| formula | system | method | remark | net Ru growth per cycle at 100 °C [atoms/nm²] |
|---|---|---|---|---|
| thermal ALD of Ru on Ru(0001) from Ru(cymene)(chd), then HI, then H2 | doses: 10 Pa for 2 s then 100 Pa for 10 s then 100 Pa for 10 s, with 5 s purges, chd: 1,3-cyclohexadiene, cymene: p-cymene | a mean-field microkinetic model on rev-vdW-DF2 (worse than guessing on published processes) | this model missed its lab check; the model has no sink for the precursor's carbon, so any that stays limits growth; no growth of Ru, with solid C favoured; that may be false, as this functional puts deposition too far uphill; not yet steady | 0.044 |